Formula & System & Method & Remark & Result \\
\hline
β-Si$_{3}$N$_{4}$(0001) surface with 6.0 NH$_{2}$ and 6.0 NH groups per nm² & N atom (in C9H24N3Zr; bonded to 2 C and Zr; one of 3 alike) of the adsorbed product of the step N-H* + Zr(NEtMe)4 → N-Zr(NEtMe)3* + HNEtMe, adsorbed at a surface density of 0.67 × 10¹⁴ per cm² & r²SCAN ΔSCF on r²SCAN+rVV10 geometries & not checked against measurements; the product may have lower forms & ΔE$_{B}$(N 1s) relative to N bound to 2 C and Zr in TEMAZr vapor -1.45 eV; initial-state part of the N 1s shift (relative to N bonded to 2 C and Zr in gaseous Zr(NEtMe)4) -0.66 eV; final-state (screening) part of the N 1s shift (relative to N bonded to 2 C and Zr in gaseous Zr(NEtMe)4) -0.79 eV \\
CH$_{3}$/Rh(111) (methylcyclopentadienyl precoverage 1.9 nm⁻²) & 1.57 nm² of surface per periodic cell & rev-vdW-DF2 & - & Bader net charge Q$_{ads}$ -0.19 e; ΔWF on adsorption 0.03 eV; highest harmonic wavenumber of the adsorbate 2994 cm^-1 \\